Simulation summary

crystal, symmetry, system, theory, net magnetic moment [μB/atom]
WCo4Rh4, Cm, "+2% biaxial strain in the (100) plane, other dimensions held", DFT (PBEsol), 0.69